We ran r²SCAN on an O atom (bonded to 2 Ga and 1 Zn; 3.08 Å from the defect) at an O vacancy (charge +2; the missing O was bonded to 3 Ga; nearest metals Ga at 2.0 Å, Ga at 2.5 Å, Ga at 3.1 Å, Ga at 3.5 Å and Ga at 3.5 Å) in non-crystalline Ga-Zn oxide of metal composition Ga:Zn = 2:1 (remark: such values missed their lab check; a learned potential made the glass) and found that its quadrupole coupling C_Q of ¹⁷O is 6.03 MHz and its field-gradient asymmetry η is 0.29.

We ran LAK on r2SCAN geometries on an O atom (bonded to 1 Ga and 2 Zn at 1.83 to 1.94 Å) in amorphous Ga-Zn oxide (Ga:Zn = 1:2) (defect-free, quenched sample 3) (remark: such values missed their lab check; a learned potential made the glass) and found that its quadrupole coupling C_Q of ¹⁷O is 4.01 MHz.

When an O atom (of a hydroxyl; neighbours Zn at 2.07 Å (which has 5 O), In at 2.25 Å (4 O), In at 2.27 Å (6 O); H at 0.984 Å; 0.98 Å from the defect) at an O vacancy holding two H (charge +2; as one H on metal and a hydroxyl; the missing O was bonded to 2 In and 2 Zn; nearest metals In at 1.9 Å, Zn at 2.1 Å, Zn at 2.2 Å, Ga at 3.1 Å and In at 3.2 Å) in amorphous In-Ga-Zn oxide (In:Ga:Zn = 1:1:4) is calculated with LAK on r2SCAN geometries (remark: such values missed their lab check; a learned potential made the glass), the quadrupole coupling C_Q of ¹⁷O is -4.75 MHz and the field-gradient asymmetry η is 0.50.

When an O atom (bonded to 2 In and 1 Ga at 1.78 to 2.18 Å) in amorphous In-Ga-Zn oxide (In:Ga:Zn = 2:3:1) (defect-free, quenched sample 5) is calculated with r2SCAN with semicore states (remark: such values missed their lab check; a learned potential made the glass), the quadrupole coupling C_Q of ¹⁷O is 5.26 MHz.